| Crystal | Space group | Functional | ΔH<sub>f</sub> [eV/atom] |
|---|---|---|---|
| Mg<sub>4</sub>Sn<sub>3</sub>SiAs<sub>8</sub> | P3m1, No. 156 | DFT-PBE | -0.23 |
| ZnSiN2 | P-6m2 | PET-MAD-S 1.6 (machine-learned potential) | 0.32 |